DFT results

Crystal, System, Functional, Remark, Result
"hydroxylated (-111) surface of monoclinic ZrO2, with 4.5 bridging OH groups per nm²", "reaction [C2H5O]* + HfCl4 → Cl* + [C2H5O]HfCl3* at a full inhibitor layer of ethanol (bound by EtOH + OH* → C2H5O* + H2O; 4.5 per nm²), 1.33 nm² cell, gas at 10 Pa", transition-state theory on ωB97M-V//r²SCAN+rVV10, "not checked against measurements; from a constrained structure, not a true saddle; with estimated vibrations", log10 γ (γ = reaction probability per collision) at 250 °C 0.0
"OH-covered Cu2O(100) (5.6 bridging OH per nm²), a model for native Cu oxide", "reaction O-H* + MoF6 → O-MoF5* + HF, 1.43 nm² cell, gas at 10 Pa", transition-state theory on HSE06-D3(BJ)//r²SCAN+rVV10, r2SCAN+rVV10 missed its lab check on sticking probabilities; a spin crossing wasn't calculated, log10 γ (γ = reaction probability per collision) at 250 °C 0.0
pristine Pt(111), "reaction [C2H3O2]* + MoCl5 → Cl* + [C2H3O2]MoCl4* at a full inhibitor layer of acetic acid (bound by AcOH → C2H3O2* + ½ H2; 7.2 per nm²), 1.67 nm² cell, gas at 10 Pa", transition-state theory on optB88-vdW//r²SCAN+rVV10, not checked against measurements; an unconfirmed saddle; each molecule is taken to wait as the bound ion; with estimated vibrations, log10 γ (γ = reaction probability per collision) at 400 °C -15.9
clean (100)-oriented TiN surface, "reaction [C6H6N]* + Mo(NMe2)4 → NMe2* + [C6H6N]Mo(NMe2)3 (Mo(NMe2)4 = tetrakis(dimethylamido)molybdenum) at a full inhibitor layer of aniline (bound by aniline → C6H6N* + ½ H2; 4.5 per nm²), 1.78 nm² cell, gas at 10 Pa", transition-state theory on r²SCAN+rVV10, "not checked against measurements; from a constrained structure, not a true saddle; with estimated vibrations", log10 γ (γ = reaction probability per collision) at 250 °C -44.6
gas-phase protolysis NiCp2 + HI → NiCpI + CpH, -, transition-state theory with Eckart tunneling on ωB97M-V//ωB97X-D3(BJ), this method missed its lab check on rates, decadic logarithm of the fraction of reactive collisions in the infinite-pressure limit at 100 °C -13.6; decadic logarithm of the fraction of reactive collisions in the infinite-pressure limit at 200 °C -11.4; decadic logarithm of the fraction of reactive collisions in the infinite-pressure limit at 300 °C -10.0; decadic logarithm of the fraction of reactive collisions in the infinite-pressure limit at 400 °C -9.0
bimolecular gas-phase addition step BCl3 + MoOCl4 → Mo(BCl2O)Cl5, -, transition-state theory with Eckart tunneling on ωB97M-V//ωB97X-D3(BJ), not checked against measurements; may be far slower at low pressure, decadic logarithm of the fraction of reactive collisions in the infinite-pressure limit at 100 °C -14.1; decadic logarithm of the fraction of reactive collisions in the infinite-pressure limit at 200 °C -12.4; decadic logarithm of the fraction of reactive collisions in the infinite-pressure limit at 300 °C -11.3; decadic logarithm of the fraction of reactive collisions in the infinite-pressure limit at 400 °C -10.5
gas-phase reaction MoO2Br2 + cyclo[OSiH2OSiH2OSiH2] → MoO2(OSiH2OSiH2OSiH2Br)Br, second reactant: a molecular model of a siloxane ring of three Si; surface modeled: silica, transition-state theory with Eckart tunneling on ωB97M-V//ωB97X-D3(BJ), not checked against measurements, decadic logarithm of the fraction of reactive collisions in the infinite-pressure limit at 100 °C -18.0; decadic logarithm of the fraction of reactive collisions in the infinite-pressure limit at 200 °C -15.4; decadic logarithm of the fraction of reactive collisions in the infinite-pressure limit at 300 °C -13.7; decadic logarithm of the fraction of reactive collisions in the infinite-pressure limit at 400 °C -12.5
a-Si3N4 surface bearing 4.3 NH2 groups and 4.3 NH groups per nm², "reaction N-H* + TaCl5 → N-TaCl4* + HCl, 1.16 nm² cell, gas at 10 Pa", transition-state theory on ωB97M-V//r²SCAN+rVV10, r2SCAN+rVV10 missed its lab check on sticking probabilities; its edge-sharing tetrahedra may be unusually reactive; one patch of a glass that a learned potential made; the slab has a lower form, log10 γ (γ = reaction probability per collision) at 250 °C 0.0
"MoOCl4 + CO → MoCl4 + CO2 (O transfer, gas phase)", -, transition-state theory with Eckart tunneling on ωB97M-V//ωB97X-D3(BJ), "this method missed its lab check on rates; needs a change of spin, so may be far slower; a far lower saddle may exist", high-pressure-limit log₁₀(reaction efficiency per collision) on the singlet PES at 100 °C -27.8; high-pressure-limit log₁₀(reaction efficiency per collision) on the singlet PES at 200 °C -22.9; high-pressure-limit log₁₀(reaction efficiency per collision) on the singlet PES at 300 °C -19.7; high-pressure-limit log₁₀(reaction efficiency per collision) on the singlet PES at 400 °C -17.4
gas-phase proton-transfer reaction Al(CH3)3 + HCl → Al(CH3)2Cl + CH4, -, transition-state theory with Eckart tunneling on ωB97M-V//ωB97X-D3(BJ), "this method missed its lab check on rates; overstated, as the saddle lies below the reactants", decadic logarithm of the fraction of reactive collisions in the infinite-pressure limit at 100 °C -3.9; decadic logarithm of the fraction of reactive collisions in the infinite-pressure limit at 200 °C -3.8; decadic logarithm of the fraction of reactive collisions in the infinite-pressure limit at 300 °C -3.7; decadic logarithm of the fraction of reactive collisions in the infinite-pressure limit at 400 °C -3.7
gas-phase oxidative addition Ru(cymene) + H2O → RuH(cymene)(OH), cymene: p-cymene, transition-state theory with Eckart tunneling on ωB97M-V//ωB97X-D3(BJ) (ωB97X-V for some structures), "this method missed its lab check on rates; needs a change of spin, so may be far slower; may be far slower at low pressure", log10 of the fraction of collisions that react via the triplet pathway at 100 °C in the high-pressure limit -9.6; log10 of the fraction of collisions that react via the triplet pathway at 200 °C in the high-pressure limit -8.6; log10 of the fraction of collisions that react via the triplet pathway at 300 °C in the high-pressure limit -7.9; log10 of the fraction of collisions that react via the triplet pathway at 400 °C in the high-pressure limit -7.3
Rh(CH2CHCH2)(CO)2 + Al(CH3)3 → Rh(CH3)(CO)2 + Al(CH2CHCH2)(CH3)2 (gas-phase ligand exchange), -, transition-state theory with Eckart tunneling on ωB97M-V//ωB97X-D3(BJ), "not checked against measurements; in ωB97M-V at 300 °C it's limited by the products' separation, so only an upper bound", decadic logarithm of the fraction of reactive collisions in the infinite-pressure limit at 100 °C -19.9; decadic logarithm of the fraction of reactive collisions in the infinite-pressure limit at 200 °C -15.4; decadic logarithm of the fraction of reactive collisions in the infinite-pressure limit at 300 °C -12.4; decadic logarithm of the fraction of reactive collisions in the infinite-pressure limit at 400 °C -10.4
pristine Mo(110), "reaction MoO2Cl2 → MoO2Cl* + Cl* at a full inhibitor layer of butyl(dimethylamino)dimethylsilane (bound by SiMe2(nBu)(NMe2) → SiC8H20N* + ½ H2; 2.0 per nm²), less one molecule per cell,, 1.54 nm² cell, gas at 10 Pa", transition-state theory on rev-vdW-DF2//r²SCAN+rVV10, not checked against measurements; an upper limit; with estimated vibrations, log10 γ (γ = reaction probability per collision) at 400 °C 0.0
pristine Ir(111), "reaction H2 → H* + H*, 1.02 nm² cell, gas at 10 Pa", transition-state theory on optB88-vdW//r²SCAN+rVV10, r2SCAN+rVV10 missed its lab check on barriers; no saddle was found, log10 γ (γ = reaction probability per collision) at 250 °C 0.0
amorphous HfO2 with 6.7 OH per nm², "reaction O-H* + MoOF4 → O-MoOF3* + HF, 1.19 nm² cell, gas at 10 Pa", transition-state theory on rev-vdW-DF2//r²SCAN+rVV10, this method missed its lab check on sticking probabilities; one patch of a glass that a learned potential made; the products lie above the transition state; the saddle covers only part of the step, log10 γ (γ = reaction probability per collision) at 250 °C 0.0
gas-phase proton-transfer reaction Co(CH2CHCH2)(CO)3 + N2H4 → Co(NH2NH)(CO)3 + CH3CHCH2, -, transition-state theory with Eckart tunneling on ωB97M-V//ωB97X-D3(BJ), this method missed its lab check on rates, decadic logarithm of the fraction of reactive collisions in the infinite-pressure limit at 100 °C -19.1; decadic logarithm of the fraction of reactive collisions in the infinite-pressure limit at 200 °C -16.3; decadic logarithm of the fraction of reactive collisions in the infinite-pressure limit at 300 °C -14.3; decadic logarithm of the fraction of reactive collisions in the infinite-pressure limit at 400 °C -13.0
the gas-phase ligand exchange TiBr4 + Al(C2H5)3 → Ti(C2H5)Br3 + Al(C2H5)2Br, -, transition-state theory with Eckart tunneling on ωB97M-V//ωB97X-D3(BJ), "not checked against measurements; overstated, as the saddle lies below the reactants", decadic logarithm of the fraction of reactive collisions in the infinite-pressure limit at 100 °C -4.4; decadic logarithm of the fraction of reactive collisions in the infinite-pressure limit at 200 °C -4.8; decadic logarithm of the fraction of reactive collisions in the infinite-pressure limit at 300 °C -5.0; decadic logarithm of the fraction of reactive collisions in the infinite-pressure limit at 400 °C -5.2
pristine W(110), "reaction HfCp(NMe2)3 → C11H22HfN3* + H* (by C-H scission; HfCp(NMe2)3 = (cyclopentadienyl)tris(dimethylamido)hafnium) at a full inhibitor layer of CF3COOH (bound by CF3COOH → C2OF3* + O* + ½ H2; 3.4 per nm²), 1.48 nm² cell, gas at 10 Pa", transition-state theory on optB88-vdW//r²SCAN+rVV10, not checked against measurements; with estimated vibrations, log10 γ (γ = reaction probability per collision) at 250 °C 0.0
a-SiO2 (4.1 OH/nm²), "reaction [C4H9O3P]H* + Hf(OtBu)4 → [C4H9O3P]Hf(OtBu)3* + tBuOH (Hf(OtBu)4 = tetrakis(tert-butoxo)hafnium) at a full inhibitor layer of butylphosphonic acid (bound by BuPO3H2 + OH* → PC4H10O3* + H2O; 3.4 per nm²), less one molecule per cell,, 1.45 nm² cell, gas at 10 Pa", transition-state theory on ωB97M-V//r²SCAN+rVV10, not checked against measurements; an upper limit; one patch of a glass that a learned potential made; the slab has a lower form; with estimated vibrations, log10 γ (γ = reaction probability per collision) at 250 °C 0.0
AlN(0001) with 3/4 ML NH2 and 1/4 ML NH3 on the top-layer Al atoms, "reaction N-H* + Hf(NO3)4 → N-Hf(NO3)3* + HNO3, 1.00 nm² cell, gas at 10 Pa", transition-state theory on ωB97M-V//r²SCAN+rVV10, r2SCAN+rVV10 missed its lab check on sticking probabilities; a higher saddle may lie on the way; an upper limit; the polar slab has an unscreened field, log10 γ (γ = reaction probability per collision) at 250 °C -17.5
SiBr4 + Al(CH3)2Cl → SiBr3Cl + Al(CH3)2Br (gas-phase ligand exchange), -, transition-state theory with Eckart tunneling on ωB97M-V//ωB97X-D3(BJ), not checked against measurements, decadic logarithm of the fraction of reactive collisions in the infinite-pressure limit at 100 °C -14.6; decadic logarithm of the fraction of reactive collisions in the infinite-pressure limit at 200 °C -12.8; decadic logarithm of the fraction of reactive collisions in the infinite-pressure limit at 300 °C -11.5; decadic logarithm of the fraction of reactive collisions in the infinite-pressure limit at 400 °C -10.6
gas-phase oxidative addition MoCp2 + NH3 → MoH(NH2)Cp2, -, transition-state theory with Eckart tunneling on ωB97M-V//ωB97X-D3(BJ), "this method missed its lab check on rates; needs a change of spin, so may be far slower; may be far slower at low pressure", high-pressure-limit log₁₀(reaction efficiency per collision) on the singlet PES at 100 °C -16.2; high-pressure-limit log₁₀(reaction efficiency per collision) on the singlet PES at 200 °C -13.9; high-pressure-limit log₁₀(reaction efficiency per collision) on the singlet PES at 300 °C -12.4; high-pressure-limit log₁₀(reaction efficiency per collision) on the singlet PES at 400 °C -11.2
gas-phase reaction Ru(chd)(CO)2 + Si(OH)(NH2)3 → RuH(OSi(NH2)3)(chd)(CO)2, "second reactant: a molecular model of a silanol on nitride; surface modeled: silicon nitride; chd: 1,3-cyclohexadiene", transition-state theory with Eckart tunneling on ωB97M-V//ωB97X-D3(BJ), "not checked against measurements; part of the path wasn't followed, so the barrier may be higher", decadic logarithm of the fraction of reactive collisions in the infinite-pressure limit at 100 °C -17.3; decadic logarithm of the fraction of reactive collisions in the infinite-pressure limit at 200 °C -15.2; decadic logarithm of the fraction of reactive collisions in the infinite-pressure limit at 300 °C -13.8; decadic logarithm of the fraction of reactive collisions in the infinite-pressure limit at 400 °C -12.8
the gas-phase ligand exchange RhF6 + Al(CH3)3 → Rh(CH3)F5 + Al(CH3)2F, -, transition-state theory with Eckart tunneling on ωB97M-V//ωB97X-D3(BJ), "not checked against measurements; in ωB97M-V at 300 °C it's limited by collisions, so only an upper bound; one step's saddle wasn't found in DFT; overstated, as the saddle lies below the reactants; the pair may be trapped as a complex", decadic logarithm of the fraction of reactive collisions in the infinite-pressure limit at 100 °C 0.0; decadic logarithm of the fraction of reactive collisions in the infinite-pressure limit at 200 °C 0.0; decadic logarithm of the fraction of reactive collisions in the infinite-pressure limit at 300 °C 0.0; decadic logarithm of the fraction of reactive collisions in the infinite-pressure limit at 400 °C 0.0
vapor-phase conversion of SiH3N(CH3)2 and Al(CH3)3 into SiH2(CH3)(N(CH3)2) and AlH(CH3)2 via exchange of ligands, -, transition-state theory with Eckart tunneling on ωB97M-V//ωB97X-D3(BJ), not checked against measurements, decadic logarithm of the fraction of reactive collisions in the infinite-pressure limit at 100 °C -14.6; decadic logarithm of the fraction of reactive collisions in the infinite-pressure limit at 200 °C -13.0; decadic logarithm of the fraction of reactive collisions in the infinite-pressure limit at 300 °C -11.8; decadic logarithm of the fraction of reactive collisions in the infinite-pressure limit at 400 °C -11.0
formation of RuH(dmbd)(OH)(CO)2 by gas-phase oxidative addition of H2O to Ru(dmbd)(CO)2, "dmbd: 2,3-dimethylbutadiene", transition-state theory with Eckart tunneling on ωB97M-V//ωB97X-D3(BJ), "this method missed its lab check on rates; part of the path wasn't followed, so the barrier may be higher; may be far slower at low pressure", decadic logarithm of the fraction of reactive collisions in the infinite-pressure limit at 100 °C -17.5; decadic logarithm of the fraction of reactive collisions in the infinite-pressure limit at 200 °C -14.8; decadic logarithm of the fraction of reactive collisions in the infinite-pressure limit at 300 °C -13.0; decadic logarithm of the fraction of reactive collisions in the infinite-pressure limit at 400 °C -11.7
gas-phase abstraction Ru(PhEt)(chd) + CH3 → Ru(cyclo[C(CHCH3)CHCHCHCHCH])(chd) + CH4, "PhEt: ethylbenzene, chd: 1,3-cyclohexadiene", transition-state theory with Eckart tunneling on ωB97M-V//ωB97X-D3(BJ), not checked against measurements, decadic logarithm of the fraction of reactive collisions in the infinite-pressure limit at 100 °C -9.2; decadic logarithm of the fraction of reactive collisions in the infinite-pressure limit at 200 °C -8.3; decadic logarithm of the fraction of reactive collisions in the infinite-pressure limit at 300 °C -7.6; decadic logarithm of the fraction of reactive collisions in the infinite-pressure limit at 400 °C -7.1
the gas-phase reaction MoOCl4 + cyclo[OSiH2OSiH2OSiH2OSiH2] → MoO(OSiH2OSiH2OSiH2OSiH2Cl)Cl3, second reactant: a molecular model of a siloxane ring of four Si; surface modeled: silica, transition-state theory with Eckart tunneling on ωB97M-V//ωB97X-D3(BJ), not checked against measurements, decadic logarithm of the fraction of reactive collisions in the infinite-pressure limit at 100 °C -14.9; decadic logarithm of the fraction of reactive collisions in the infinite-pressure limit at 200 °C -13.2; decadic logarithm of the fraction of reactive collisions in the infinite-pressure limit at 300 °C -12.0; decadic logarithm of the fraction of reactive collisions in the infinite-pressure limit at 400 °C -11.1
gas-phase reaction C6H5NH2 + SiF(OSiH3)3 → HF + Si(OSiH3)3(NHC6H5), second reactant: a molecular model of a fluoride; surface modeled: silica, transition-state theory with Eckart tunneling on ωB97M-V//ωB97X-D3(BJ), not checked against measurements, decadic logarithm of the fraction of reactive collisions in the infinite-pressure limit at 100 °C -20.6; decadic logarithm of the fraction of reactive collisions in the infinite-pressure limit at 200 °C -18.0; decadic logarithm of the fraction of reactive collisions in the infinite-pressure limit at 300 °C -16.2; decadic logarithm of the fraction of reactive collisions in the infinite-pressure limit at 400 °C -14.9
a-Ta2O5 (4.7 OH/nm²), "reaction [C2H5O]* + MoO2Cl2 → Cl* + [C2H5O]MoO2Cl at a full inhibitor layer of ethanol (bound by EtOH + OH* → C2H5O* + H2O; 4.7 per nm²), less one molecule per cell,, 1.27 nm² cell, gas at 10 Pa", transition-state theory on r²SCAN+rVV10, not checked against measurements; no saddle was found; one patch of a glass that a learned potential made; the products lie above the transition state; the slab has a lower form; with estimated vibrations, log10 γ (γ = reaction probability per collision) at 400 °C -0.4
gas-phase reaction Hf(MeCp)2(CH3)2 + cyclo[NHSiH2NHSiH2] → Hf(cyclo[NSiH2NHSiH2])(MeCp)2(CH3) + CH4, second reactant: a molecular model of a silazane ring of two Si; surface modeled: silicon nitride, transition-state theory with Eckart tunneling on ωB97M-V//ωB97X-D3(BJ), not checked against measurements; a structure keeps a stray imaginary mode, decadic logarithm of the fraction of reactive collisions in the infinite-pressure limit at 100 °C -14.2; decadic logarithm of the fraction of reactive collisions in the infinite-pressure limit at 200 °C -12.8; decadic logarithm of the fraction of reactive collisions in the infinite-pressure limit at 300 °C -11.9; decadic logarithm of the fraction of reactive collisions in the infinite-pressure limit at 400 °C -11.2
gas-phase reaction SiCl(CH3)3 + cyclo[NHSiH2NHSiH2] → Si(CH3)3(cyclo[NSiH2NHSiH2]) + HCl, second reactant: a molecular model of a silazane ring of two Si; surface modeled: silicon nitride, transition-state theory with Eckart tunneling on ωB97M-V//ωB97X-D3(BJ), not checked against measurements; a structure keeps a stray imaginary mode, decadic logarithm of the fraction of reactive collisions in the infinite-pressure limit at 100 °C -21.2; decadic logarithm of the fraction of reactive collisions in the infinite-pressure limit at 200 °C -18.1; decadic logarithm of the fraction of reactive collisions in the infinite-pressure limit at 300 °C -16.0; decadic logarithm of the fraction of reactive collisions in the infinite-pressure limit at 400 °C -14.5